Within r2SCAN+rVV10, a polar o-phase (Pca21) Hf$_{0.5}$Zr$_{0.5}$O$_{2}$ (111) layer between two grounded Pt (111) contacts (6 cation planes thick, ordered alloy, fcc Pt strained to fit the film, abrupt single-domain model, polarization counted from cubic fluorite, with 1/2 O removed and 1/2 N added for each outermost cation at its top interface, polarized away from the top interface) (remark: not checked against measurements; an energy is sensitive to the k-mesh; an electrode reconstructed in the reference capacitor; includes any change in the interface's reconstruction) is found to have an energy change from the stoichiometric interface (relative to O2 and N2 at 0 K, uncorrected) of 3.32 eV per O replaced.